Computed values

crystal, space group, method, remark, result
Ta3MoC4, Pmmm, PET-MAD-S 1.6 (machine-learned potential), -, arithmetic mean of the Voigt and Reuss shear moduli 136.3 GPa; modulus of elasticity (Hill average) 349.9 GPa; ν_VRH 0.283; polycrystalline longitudinal sound velocity 5.873 km s⁻¹; vt (polycrystal) 3.228 km s⁻¹; ΘD (elastic) 483.2 K
Sc2HfZn, P4/mmm, PET-MAD-S 1.6 (machine-learned potential), -, arithmetic mean of the Voigt and Reuss shear moduli 38.94 GPa; modulus of elasticity (Hill average) 98.39 GPa; c11 119.6 GPa; c12 36.84 GPa; c13 52.49 GPa; c33 101.1 GPa
BeAg2I2Br2, Fmm2, PET-OMAD-S (machine-learned potential), -, arithmetic mean of the Voigt and Reuss shear moduli 5.91 GPa; modulus of elasticity (Hill average) 15.91 GPa; highest phonon frequency at q = 0 for the cell used in the calculation 488.4 cm⁻¹; BeAg2I4–BeAg2Br4 mixing energy (I-42m endmembers as reference) -0.762 meV/atom; ν_VRH 0.345; polycrystalline longitudinal sound velocity 2.248 km s⁻¹
tetragonal CuCa2Sr, P4mm, PET-OMat-S (machine-learned potential), -, arithmetic mean of the Voigt and Reuss shear moduli 10.79 GPa; modulus of elasticity (Hill average) 27.44 GPa; c11 43.48 GPa; c12 7.02 GPa; c13 12.42 GPa; c33 30.16 GPa
SrSc2HfO6, P-3m1, PET-OMat-S (machine-learned potential), -, arithmetic mean of the Voigt and Reuss shear moduli 51.49 GPa; modulus of elasticity (Hill average) 137.8 GPa; c11 199.0 GPa; c12 99.17 GPa; c13 111.0 GPa; c33 241.3 GPa
trigonal Nb3ZrC2N2, P3m1, SevenNet-0 (machine-learned potential), -, arithmetic mean of the Voigt and Reuss shear moduli 101.0 GPa; modulus of elasticity (Hill average) 266.0 GPa; c11 361.3 GPa; c12 126.2 GPa; c13 172.2 GPa; c33 606.4 GPa
GeSi7, Cmm2, DFT (PBEsol), -, arithmetic mean of the Voigt and Reuss shear moduli 43.75 GPa; modulus of elasticity (Hill average) 111.5 GPa; ν_VRH 0.275; Vickers hardness HV from an empirical formula 6.606 GPa; polycrystalline longitudinal sound velocity 7.364 km s⁻¹; vt (polycrystal) 4.103 km s⁻¹
NaBaScWO6, F-43m, DFT (PBEsol), -, arithmetic mean of the Voigt and Reuss shear moduli 88.51 GPa; modulus of elasticity (Hill average) 224.4 GPa; c11 315.3 GPa; c12 83.54 GPa; c44 73.83 GPa
Sr2AgAuBi2, Cm, PET-MAD-S 1.6 (machine-learned potential), -, arithmetic mean of the Voigt and Reuss shear moduli 23.91 GPa; modulus of elasticity (Hill average) 59.85 GPa; highest phonon frequency at q = 0 for the cell used in the calculation 141.8 cm⁻¹; SrAuBi–SrAgBi mixing energy (P63mc endmembers as reference) 3.116 meV/atom; ν_VRH 0.251; polycrystalline longitudinal sound velocity 2.950 km s⁻¹
Ca2ScBiO6, R-3, DFT (PBEsol), -, arithmetic mean of the Voigt and Reuss shear moduli 67.58 GPa; modulus of elasticity (Hill average) 171.8 GPa; c11 254.3 GPa; c12 110.3 GPa; c13 76.74 GPa
tetragonal Ca3PN3, P4/mmm, PET-MAD-S 1.6 (machine-learned potential), -, arithmetic mean of the Voigt and Reuss shear moduli 64.93 GPa; modulus of elasticity (Hill average) 155.9 GPa; c11 151.2 GPa; c12 57.58 GPa; c13 42.93 GPa; c33 194.1 GPa
Na4Ni3Pd3, Cm, PET-OMat-S (machine-learned potential), -, arithmetic mean of the Voigt and Reuss shear moduli 21.46 GPa; modulus of elasticity (Hill average) 56.29 GPa; highest phonon frequency at q = 0 for the cell used in the calculation 281.0 cm⁻¹; Na2Pd3–Na2Ni3 mixing energy (Immm endmembers as reference) -12.06 meV/atom; ν_VRH 0.312; polycrystalline longitudinal sound velocity 3.934 km s⁻¹
trigonal AlSiO3, P-31m, MACE-MPA-0+D3(BJ) (machine-learned potential), -, arithmetic mean of the Voigt and Reuss shear moduli 69.35 GPa; modulus of elasticity (Hill average) 178.7 GPa; c11 342.4 GPa; c12 109.8 GPa; c13 51.52 GPa; c33 211.4 GPa
tetragonal PtIrW2, I4/mmm, MACE-MPA-0 (machine-learned potential), -, arithmetic mean of the Voigt and Reuss shear moduli 189.1 GPa; modulus of elasticity (Hill average) 479.4 GPa; c11 528.2 GPa; c12 297.0 GPa; c13 202.8 GPa; c33 631.6 GPa
YAlN2, C2/m, PET-OMAD-S (machine-learned potential), -, arithmetic mean of the Voigt and Reuss shear moduli 57.22 GPa; modulus of elasticity (Hill average) 149.6 GPa; ν_VRH 0.307; polycrystalline longitudinal sound velocity 6.883 km s⁻¹; vt (polycrystal) 3.629 km s⁻¹; ΘD (elastic) 504.2 K
Rh2As2SeS, P21, PET-OMAD-S+D3(BJ) (machine-learned potential), -, arithmetic mean of the Voigt and Reuss shear moduli 84.70 GPa; modulus of elasticity (Hill average) 214.9 GPa; highest phonon frequency at q = 0 for the cell used in the calculation 359.5 cm⁻¹; RhAsS–RhAsSe mixing energy (P213 endmembers as reference) 10.98 meV/atom; ν_VRH 0.269; polycrystalline longitudinal sound velocity 5.785 km s⁻¹
orthorhombic SnTiSe4, P2221, PET-MAD-S 1.6 (machine-learned potential), -, arithmetic mean of the Voigt and Reuss shear moduli 9.73 GPa; modulus of elasticity (Hill average) 23.79 GPa; ν_VRH 0.222; polycrystalline longitudinal sound velocity 2.498 km s⁻¹; vt (polycrystal) 1.492 km s⁻¹; ΘD (elastic) 157.3 K
trigonal Ga5InAs5Sb, P3m1, GFN1-xTB (tight binding), -, arithmetic mean of the Voigt and Reuss shear moduli 24.78 GPa; modulus of elasticity (Hill average) 65.14 GPa; c11 92.10 GPa; c12 44.44 GPa; c13 32.99 GPa; c33 122.6 GPa
cubic TaAlSrBaO6, F-43m, r2SCAN meta-GGA, -, arithmetic mean of the Voigt and Reuss shear moduli 114.0 GPa; modulus of elasticity (Hill average) 283.5 GPa; highest phonon frequency at q = 0 for the cell used in the calculation 824.6 cm⁻¹; ν_VRH 0.243; polycrystalline longitudinal sound velocity 6.852 km s⁻¹; vt (polycrystal) 3.991 km s⁻¹
trigonal Pt2TiO6, P-31m, DFT (PBEsol), -, arithmetic mean of the Voigt and Reuss shear moduli 108.5 GPa; modulus of elasticity (Hill average) 281.3 GPa; c11 435.1 GPa; c12 195.4 GPa; c13 183.1 GPa
tetragonal TaMoO4, P-421m, CHGNet 0.3.0 (machine-learned potential), doubtful: it relaxed to a cell whose proportions differ from the given one's by over 8%, arithmetic mean of the Voigt and Reuss shear moduli 50.38 GPa; modulus of elasticity (Hill average) 137.9 GPa; c11 208.8 GPa; c12 168.9 GPa; c13 140.5 GPa; c33 264.1 GPa
Sn4C3Ge, I-42m, PET-MAD-S 1.6 (machine-learned potential), -, arithmetic mean of the Voigt and Reuss shear moduli 55.59 GPa; modulus of elasticity (Hill average) 140.7 GPa; c11 150.3 GPa; c12 73.37 GPa; c13 76.47 GPa; c33 145.7 GPa
rhombohedral NbScLaNaO6, R3, MACE-MPA-0 (machine-learned potential), -, arithmetic mean of the Voigt and Reuss shear moduli 42.41 GPa; modulus of elasticity (Hill average) 109.3 GPa; c11 184.5 GPa; c12 86.07 GPa; c13 40.03 GPa; c33 114.8 GPa
KLiGeF6, P312, PET-MAD-S 1.6 (machine-learned potential), -, arithmetic mean of the Voigt and Reuss shear moduli 17.19 GPa; modulus of elasticity (Hill average) 44.00 GPa; c11 61.37 GPa; c12 22.84 GPa; c13 20.15 GPa; c33 52.15 GPa
triclinic Zn2LuSbSO5, P1, MACE-MPA-0+D3(BJ) (machine-learned potential), -, arithmetic mean of the Voigt and Reuss shear moduli 59.28 GPa; modulus of elasticity (Hill average) 156.4 GPa; ν_VRH 0.319; polycrystalline longitudinal sound velocity 5.686 km s⁻¹; vt (polycrystal) 2.929 km s⁻¹; ΘD (elastic) 415.7 K
tetragonal aluminum phosphide, P42/mnm, DFT (PBEsol), -, arithmetic mean of the Voigt and Reuss shear moduli 28.16 GPa; modulus of elasticity (Hill average) 75.53 GPa; c11 96.41 GPa; c12 70.80 GPa; c13 56.93 GPa
monoclinic ordered Ga0.75Al0.25Sb0.25As0.75, Pm, DFT (PBEsol), -, arithmetic mean of the Voigt and Reuss shear moduli 37.73 GPa; modulus of elasticity (Hill average) 94.77 GPa; highest phonon frequency at q = 0 for the cell used in the calculation 335.3 cm⁻¹; Ga3AlAs4–Ga3AlSb4 mixing energy (Pm endmembers as reference) 13.38 meV/atom; ν_VRH 0.256; Vickers hardness HV from an empirical formula 5.697 GPa
hexagonal Co3CaB2, P6/mmm, SevenNet-l3i5 (machine-learned potential), -, arithmetic mean of the Voigt and Reuss shear moduli 78.83 GPa; modulus of elasticity (Hill average) 207.3 GPa; c11 287.4 GPa; c12 120.8 GPa; c13 152.9 GPa; c33 249.2 GPa
tetragonal GaCu6Hf, P4/mmm, PET-OMat-S (machine-learned potential), -, arithmetic mean of the Voigt and Reuss shear moduli 40.34 GPa; modulus of elasticity (Hill average) 109.3 GPa; c11 163.6 GPa; c12 91.27 GPa; c13 117.8 GPa; c33 149.5 GPa
Co3Al2Si, P4/mmm, SevenNet-0 (machine-learned potential), -, arithmetic mean of the Voigt and Reuss shear moduli 73.08 GPa; modulus of elasticity (Hill average) 194.9 GPa; c11 247.5 GPa; c12 172.8 GPa; c13 167.3 GPa; c33 248.0 GPa
Ba2Ag2SeTeH2, P4mm, PET-MAD-S 1.6+D3(BJ) (machine-learned potential), -, arithmetic mean of the Voigt and Reuss shear moduli 21.66 GPa; modulus of elasticity (Hill average) 54.80 GPa; c11 86.98 GPa; c12 19.56 GPa; c13 29.78 GPa; c33 39.20 GPa
trigonal ZnSr2BaSi2O8, P-3m1, DFT (PBEsol), -, arithmetic mean of the Voigt and Reuss shear moduli 53.48 GPa; modulus of elasticity (Hill average) 138.2 GPa; c11 177.7 GPa; c12 81.30 GPa; c13 56.14 GPa